First-principles data

PbGeF8 (Cmmm, no. 65), compare: mixture / BEEF-vdW (remark: relaxed again to an a axis 9% longer than its try's) / E_f (BEEF-vdW) -2.151 eV atom⁻¹ / formation energy uncertainty from the BEEF-vdW ensemble 0.192 eV atom⁻¹ / ensemble uncertainty of the reaction energy for formation from the competing phases 29 meV/atom / proportion of ensemble members predicting it to be more stable than the competing-phase mixture 59 %
LuLiTe2 (P-421m, no. 113), compare: structure / BEEF-vdW / E_f (BEEF-vdW) -1.197 eV atom⁻¹ / formation energy uncertainty from the BEEF-vdW ensemble 0.098 eV atom⁻¹ / ensemble spread of the energy difference from the lower-energy structure in the trial report 19 meV/atom / percentage of ensemble members favoring it over the trial's reported lower-energy structure 1 %
1T-PdSe2 (P-3m1, no. 164), compare: structure / BEEF-vdW / E_f (BEEF-vdW) -0.226 eV atom⁻¹ / formation energy uncertainty from the BEEF-vdW ensemble 0.071 eV atom⁻¹ / ensemble spread of the energy difference from the lower-energy structure in the trial report 56 meV/atom / percentage of ensemble members favoring it over the trial's reported lower-energy structure 33 %
Al2Bi3Te3I2Br7 (Cm, no. 8), compare: mixture / BEEF-vdW (remark: relaxed again to a volume 9% larger than its try's) / E_f (BEEF-vdW) -0.748 eV atom⁻¹ / formation energy uncertainty from the BEEF-vdW ensemble 0.061 eV atom⁻¹ / ensemble uncertainty of the reaction energy for formation from the competing phases 8 meV/atom / proportion of ensemble members predicting it to be more stable than the competing-phase mixture 25 %
MnSiB (Pnma), compare: mixture / BEEF-vdW / E_f (BEEF-vdW) -0.291 eV atom⁻¹ / formation energy uncertainty from the BEEF-vdW ensemble 0.174 eV atom⁻¹ / ensemble uncertainty of the reaction energy for formation from the competing phases 108 meV/atom / proportion of ensemble members predicting it to be more stable than the competing-phase mixture 35 %
FeNb2C (P63/mmc, no. 194), compare: mixture / BEEF-vdW / E_f (BEEF-vdW) -0.162 eV atom⁻¹ / formation energy uncertainty from the BEEF-vdW ensemble 0.119 eV atom⁻¹ / ensemble uncertainty of the reaction energy for formation from the competing phases 33 meV/atom / proportion of ensemble members predicting it to be more stable than the competing-phase mixture 0.0 %
LuF3 (R-3c, no. 167), compare: structure / BEEF-vdW / E_f (BEEF-vdW) -4.166 eV atom⁻¹ / formation energy uncertainty from the BEEF-vdW ensemble 0.240 eV atom⁻¹ / ensemble spread of the energy difference from the lower-energy structure in the trial report 65 meV/atom / percentage of ensemble members favoring it over the trial's reported lower-energy structure 63 %; vs expt.: LuF3 (orthorhombic, Pnma): formation enthalpy -1681.1 kJ/mol (298 K)
NiTi2P2 (Pmn21, no. 31), compare: mixture / BEEF-vdW / E_f (BEEF-vdW) -1.041 eV atom⁻¹ / formation energy uncertainty from the BEEF-vdW ensemble 0.123 eV atom⁻¹ / ensemble uncertainty of the reaction energy for formation from the competing phases 27 meV/atom / proportion of ensemble members predicting it to be more stable than the competing-phase mixture 2 %
Be3B11C2 (Cm, no. 8), compare: elements / BEEF-vdW / E_f (BEEF-vdW) -0.083 eV atom⁻¹ / formation energy uncertainty from the BEEF-vdW ensemble 0.047 eV atom⁻¹
Ba3Al2Sn2 (Immm), compare: elements / BEEF-vdW / E_f (BEEF-vdW) -0.521 eV atom⁻¹ / formation energy uncertainty from the BEEF-vdW ensemble 0.141 eV atom⁻¹